{"compound": "AlBN2", "space_group": "P3m1", "system": "(11-20) surface, 4.3 Å film", "method": "DFT-PBEsol", "electron affinity [eV]": 3.17}